DFT results

At the r2SCAN level, the TaC (202̄1) surface (space group P6₃/mmc, No. 194) shows a surface energy of 2.83 J/m². Experimentally, TaC (phase not stated) has a mean surface energy of 1.29 J/m² (1373 K).
According to r2SCAN, CoFe₂ (space group Cmcm, No. 63) has a bulk modulus of 194 GPa.
According to r2SCAN, the PdBa₂ (100) surface (space group Fd3̄m, No. 227) has a surface energy of 0.37 J/m².
According to r2SCAN with the gap of HSE06, with independent particles, Zr₄Hf₃GeO₁₆ (space group P1, No. 1) has a highest principal long-wave refractive index of 2.10 and an energy of the single oscillator that stands for its dispersion of 10.1 eV.
According to r2SCAN, for the best-conducting or the mean polarisation, BiCa₄Sb₃ (space group Pm3̄m, No. 221) (remark: above a zero of ε1 at 0.94 eV that is too damped to count) has an energy of the lowest plasmon for the best-conducting or the mean polarisation of 2.14 eV.
According to r2SCAN+U, VRh₁₁O₁₈ (space group Pc, No. 7) has a formation energy of -1.10 eV per atom.
At the perturbation theory (r2SCAN) level, ordered SnSe₀.₂S₀.₈ (space group Ama2, No. 40) (temperature: 600, bands: hse06, carriers: holes, doping: 19) shows an electronic permittivity, as AMSET was given it of 11.9.
At the r2SCAN+rVV10 level, ordered Ga₀.₅Al₀.₅SiAs (space group P6₃mc, No. 186) shows a density of 3.85 g/cm³, an energy above competing phases of 49 meV/atom and a cohesive energy of 4.06 eV/atom.